First-principles data

Task: estimate the PBE0-D3(BJ) result for gaseous Y(dmamp)3 (dmamp: 1-dimethylamino-2-methyl-2-propoxo).
Answer: shortest Y-O distance (centre to ligand) 2.115 Å, longest Y-O distance (centre to ligand) 2.139 Å, shortest Y-N distance (centre to ligand) 2.514 Å, longest Y-N distance (centre to ligand) 2.682 Å, intrinsic atomic orbital charge on the central Y 1.29 e and Bader charge on the central Y 2.21 e